Simulation summary

Calculations on Fd-3m NdPt2(100) on I41/a SrZnF4(001) with r2SCAN+rVV10 (remark: this method failed a lab check: work of separation) yield an interfacial work of separation of 1.78 J/m^2.
With r2SCAN+rVV10 with HSE06 band edges, we obtain for Co(0001) on a B₂O₃(011̄1) substrate an n-type Schottky barrier of 3.32 eV.
With r2SCAN+rVV10, we obtain for GeAsSe(001) with a Dy₂O₃(110) overlayer an interfacial work of separation of 0.42 J/m^2, a closest atomic contact across the interface of 2.81 Å and an interface dipole Δ of -0.47 eV.
Calculations on FeCo(110) with a SrRuO₃(100) overlayer with r2SCAN+rVV10 yield an interfacial work of separation of 2.57 J/m^2, a closest atomic contact across the interface of 1.92 Å and a contact potential across the interface of -0.12 eV.
With r2SCAN+rVV10, we obtain for I4/mmm TiGa3(112) on 4H SiC(11-20) (remark: this method failed a lab check: work of separation) an interfacial work of separation of 2.72 J/m^2.
Calculations on the InP(001)/Na interface with r2SCAN yield an interface energy of -0.64 J/m^2.
Calculations on CaMoO₄(112) with a TeO₂(110) overlayer with r2SCAN+rVV10 yield an interfacial work of separation of 0.69 J/m^2, a closest atomic contact across the interface of 2.28 Å and an interface dipole Δ of -1.40 eV.
Calculations on the InGaAs₂(110)/YSb interface with r2SCAN yield an interface energy of -0.59 J/m^2.
Calculations on Si₂CN₄(100) with a ZrSiSe(001) overlayer with r2SCAN+rVV10 (remark: this method failed a lab check: work of separation) yield an interfacial work of separation of 0.25 J/m^2.
Calculations on NbAs₂(201̄) with a MgAu(110) overlayer with r2SCAN+rVV10 yield an interfacial work of separation of 1.81 J/m^2, a closest atomic contact across the interface of 2.57 Å and a contact potential across the interface of -0.94 eV.
Calculations on the GaN(101̄0)/Pd₂Ga interface with r2SCAN with HSE06 band edges (remark: this method failed its lab check) yield an n-type Schottky barrier of 1.40 eV and a p-type Schottky barrier of 1.75 eV.
Calculations on amorphous Ga1O1.29N0.14 on 4H-SiC with dielectric-dependent PBE0 (remark: a learned potential made the glass) yield a calculated Eg,ins of 4.289 eV.
Calculations on Ge0.96875Sn0.03125/Si0.71875Ge0.25Sn0.03125 on Ge(001) with HSE06 + spin-orbit coupling yield a conduction-band edge of Si₀.₇₁₈₇₅Ge₀.₂₅Sn₀.₀₃₁₂₅ above that of Ge₀.₉₆₈₇₅Sn₀.₀₃₁₂₅ of -0.463 eV, a valence-band edge of Ge₀.₉₆₈₇₅Sn₀.₀₃₁₂₅ above that of Si₀.₇₁₈₇₅Ge₀.₂₅Sn₀.₀₃₁₂₅ of 0.457 eV, a calculated band gap of Ge₀.₉₆₈₇₅Sn₀.₀₃₁₂₅ of 0.614 eV and a calculated band gap of Si₀.₇₁₈₇₅Ge₀.₂₅Sn₀.₀₃₁₂₅ of 0.608 eV.
Calculations on LiOH(001) with a Ta₂Si(101) overlayer with r2SCAN+rVV10 yield a closest atomic contact across the interface of 2.15 Å and an interface dipole Δ of 3.54 eV.
With r2SCAN+rVV10, we obtain for Fm-3m NiO(100) on R-3m CuAlO2(01-12) an interfacial work of separation of 1.95 J/m^2, a closest atomic contact across the interface of 1.96 Å and an interface dipole Δ of -1.07 eV.
Calculations on Sc₂O₂S(0001) with a tetragonal YSi₂(101) overlayer with r2SCAN+rVV10 (remark: this method failed a lab check: work of separation) yield an interfacial work of separation of 0.85 J/m^2.
Calculations on La in place of Ti at the interface of Ti3SiC2(0001) on 4H-SiC(0001) (3.05×10¹⁴ per cm²) with HSE06 (remark: the cell has a built-in field; a lone dopant may differ; an idealized interface; the same calculation in r2SCAN failed its lab check on Si and Ge) yield an electron barrier height of 1.70 eV and a hole barrier height of 1.43 eV.
With r2SCAN+rVV10, we obtain for NiAl(110) on a diamond-type C(110) substrate a vertical distance across the interface of 1.71 Å.
Calculations on RuO₂(110)/SnF₃(100) with r2SCAN+rVV10 with HSE06 band edges (remark: this method failed a lab check: a barrier's change between two metals on one substrate) yield an n-type Schottky barrier of 2.34 eV and a p-type Schottky barrier of 1.63 eV.
With r2SCAN, we obtain for Si with a ZrO₁.₄₅N₀.₃₆ overlayer (remark: a learned potential made the glass; this method failed its lab check) a density of the insulating layer of 5.311 g/cm³ and an optical dielectric constant of the insulator of 5.245.
Calculations on the Sr₀.₅Pb₀.₅Zr₀.₇₅Sn₀.₂₅O₃/KNbO₃ heterojunction, pseudomorphic on KNbO₃(001) with a dielectric-dependent hybrid + spin-orbit coupling (remark: this method failed a lab check: barrier for electrons) yield a conduction-band edge of KNbO₃ above that of Sr₀.₅Pb₀.₅Zr₀.₇₅Sn₀.₂₅O₃ of -1.890 eV.
Calculations on Cmcm Pd3Te2(010) on F-43m AlP(110) with r2SCAN+rVV10 yield a closest atomic contact across the interface of 2.38 Å and an interface dipole Δ of -0.25 eV.
Calculations on the CdZnTe₂(110)/YIr₂ interface with r2SCAN with HSE06 band edges (remark: this method failed its lab check) yield an n-type Schottky barrier of 0.20 eV and a p-type Schottky barrier of 1.28 eV.
With r2SCAN+rVV10, we obtain for Imm2 Cu2SnTe3(121) on C2/c Nb2O5(100) (remark: this method failed a lab check: work of separation) an interfacial work of separation of 0.47 J/m^2.
With r2SCAN with HSE06 band edges, we obtain for the crystalline HfWC₂/ZrO₂ interface, interfacial oxygen 7 nm⁻² (remark: a learned potential made the glass; doubtful) a p-type Schottky barrier of 3.966 eV.
With r2SCAN+rVV10 with HSE06 band edges, we obtain for the MgGeAs₂(110)/Sr₂Sn(001) heterointerface a valence-band edge of MgGeAs₂ above that of Sr₂Sn of -1.10 eV and a conduction-band edge of MgGeAs₂ above that of Sr₂Sn of -0.11 eV.
With r2SCAN+rVV10, we obtain for P63/mmc Ru(0001) on R-3c Al2O3(0001) (remark: this method failed a lab check: work of separation) an interfacial work of separation of 2.11 J/m^2.
With r2SCAN, we obtain for ScPt on ZnO(10-10) an interface energy of -2.17 J/m^2.
Calculations on the crystalline TaAlN₂/HfO₂ interface with r2SCAN (remark: a learned potential made the glass) yield an electrode work function (WF) after interface cleavage of 3.682 eV and a rigid work of separation of 3.387 J/m^2.
Calculations on the ZnTe(001)/VGe₂ interface with r2SCAN with HSE06 band edges (remark: this method failed its lab check) yield an n-type Schottky barrier of 1.20 eV and a p-type Schottky barrier of 0.76 eV.
Calculations on TiAl(101) on BaF2(111) (fluorite structure) with r2SCAN+rVV10 yield a vertical distance across the interface of 1.99 Å.
Calculations on monolayer SnSe on V(100) with r2SCAN+rVV10 with HSE06 band edges (remark: the sheet didn't stay whole; this method failed a lab check: a barrier's change between two contacts, against spectra) yield an n-type Schottky barrier of 0.478 eV and a p-type Schottky barrier of 1.067 eV.